Calculated properties

compound & case & method & remark & result \\
\hline
alpha-quartz O₂Si & oxygen vacancy defect complexed with hafnium on the silicon site, charge +1, spin 1/2, about C1 symmetry, nucleus: O with 2 Si at 1.59 to 1.65 Å, 1.59 Å from the atom with the most spin & r2SCAN on HSE06 geometries & this charge is never the stable one & nuclear quadrupole coupling constant of ¹⁷O -4.93 MHz; spin density integrated over the atom's Voronoi cell 0.078 electrons \\
a-InGaZnO₄ & O atom (bonded to 4 Zn; 3.02 Å from the defect) at an O vacancy (charge 0; the missing O was bonded to 3 In and 1 Zn; nearest metals In at 1.5 Å, In at 2.0 Å, In at 2.4 Å, Zn at 2.5 Å and Zn at 3.1 Å) & r²SCAN & not checked against measurements; a learned potential made the glass; with the core hole its sign may differ & O 1s binding energy shift without final-state effects, relative to the O average in the defect-free film 0.27 eV; change in the atom's initial-state O 1s binding energy on introducing the defect 0.27 eV \\
baddeleyite-type HfO₂ & hydrogen interstitial complexed with lanthanum on the hafnium site, spin magnetic moments of 0 and 1 μB in charge states 0 and -1, respectively & HISS & one charge is never the lowest (negative U); the host also self-traps holes; such values missed their lab check & E_em for hole capture at q = -1 (vertical, if radiative) 5.25 eV \\
(2×1)-reconstructed Si(100) carrying one Cl on every dimer atom & etch step (*Ge)SiCl3 + Cl(g) → *Ge• + SiCl4(g) (Cl• breaking the last Si-Ge back bond, from the Si side; once the site has reacted with 2 Cl2; Ge in place of three of the site's Si neighbours), in-plane supercell area: 1.18 nm2 & r2SCAN+rVV10 & includes the strain of a crowded layer & interatomic Si-Cl distance in the activated complex (bond made by the reaction) 3.01 Å; silicon-germanium distance in the transition-state geometry, for the bond that breaks 2.76 Å; lower bound on the barrier's imaginary frequency along the reaction coordinate at the transition state 269 cm^-1 \\